Within r²SCAN, NbAl3 (I4/mmm) (D022 structure, in shear on (001) along [110], other stresses relaxed) (remark: past the first instability in r2SCAN) is found to have a separation of the niobium–aluminum neighbours most extended by the load when sheared to 21% strain of 3.177 Å, a separation of the niobium–aluminum neighbours most extended by the load when sheared to 24.5% strain of 3.239 Å and a separation of the niobium–aluminum neighbours most extended by the load when sheared to 28% strain of 3.303 Å.